First-principles data

| Formula | Space group | Method | Computed electronic band gap [eV] |
|---|---|---|---|
| InLiO4Pb | P4_322 | HSE06 hybrid DFT | 2.79 |
| In4PbTe7 | Pmn2_1 | HSE06 hybrid DFT | 2.08 |